DFT results

Crystal & Symmetry & Theory & Result \\
\hline
NiCu44Ge5 & Pmm2 & DFT (PBEsol) & net magnetization 0.0 Bohr magnetons per atom \\
Li$_4$CdZnIn$_4$Se$_4$S$_6$ & P2$_1$/m, No. 11 & r2SCAN+rVV10 & atomic volume 24 Å^3/atom \\
La$_{15}$Cu$_{16}$AuO$_{48}$ & Cm, No. 8 & r2SCAN+U & maximum atomic magnetic moment μ$_{max}$ 0.81 Bohr magnetons; magnetization 0.00 T \\
WRe$_2$C$_2$ & P6$_3$/mmc, No. 194 & r2SCAN meta-GGA & crystallographic density D$_x$ 17.40 g/cm^3; E$_{hull}$ (compound itself excluded from the hull) 26 meV per atom; cohesion energy 7.75 eV per atom; DOS at the Fermi level 0.23 per eV per atom \\
HfNb$_{11}$N$_{20}$ & Pm, No. 6 & r2SCAN meta-GGA & crystallographic density D$_x$ 5.93 g/cm^3; E$_{hull}$ (compound itself excluded from the hull) 39 meV per atom; cohesion energy 6.48 eV per atom; DOS at the Fermi level 0.23 per eV per atom \\
MgF2 & P-31m & r2SCAN meta-GGA & net magnetization 0.0 Bohr magnetons per atom \\
GeTa4Mo4Se15 & Cm & r2SCAN meta-GGA & maximum atomic magnetic moment μ$_{max}$ 0.33 Bohr magnetons; magnetization 0.00 T; magnitude of the spin polarisation of the Fermi-level density of states 50 % \\
Ca$_2$Sb$_2$O$_7$ & Fd$\bar{3}$m, No. 227 & HSEsol & E$_f$ -2.2 eV per atom \\